Calculated properties

DD-PBE0 on HSE06 geometries predicts that Ga on As's site next to S on As's site in zinc-blende GaAs [F-43m] (charge +1, spin 1, about Cs symmetry, nucleus: As with 4 Ga at 2.45 to 2.49 Å, 3.94 Å from the atom with the most spin, mean of 2 alike) (remark: the ground state is unsure) has a ⁷⁵As nuclear quadrupole coupling constant of -25.0 MHz and a N↑ − N↓ in the atom's Voronoi cell of 0.067 electrons.